{"compound": "OH-terminated m-HfO2(-111) (terminal OH: 2.3 nm⁻², bridging OH: 2.3 nm⁻²)", "system": "F atom (bonded to C, and to Hf of the surface) of intact adsorbed CHF3, coverage 0.76 per nm²", "method": "r2SCAN on r2SCAN+rVV10 geometries", "ground-state Bader charge of F [e]": -0.68, "atoms-in-molecules (AIM) charge on F with the core vacancy present and its charge counted [e]": 0.04, "Bader electron gain ΔN of the adsorbate in response to core ionization (overestimates the transferred charge)": 0.10}
{"compound": "clean Si(100)-p(2×2) with buckled dimers", "system": "F atom (bonded to Si of the surface) of reacted BF3 (split into BF2 (on Si) and F (on Si)), coverage 0.85 per nm²", "method": "r2SCAN on r2SCAN+rVV10 geometries", "remark": "other products may be lower", "ground-state Bader charge of F [e]": -0.86, "atoms-in-molecules (AIM) charge on F with the core vacancy present and its charge counted [e]": -0.06, "Bader electron gain ΔN of the adsorbate in response to core ionization (overestimates the transferred charge)": 0.16}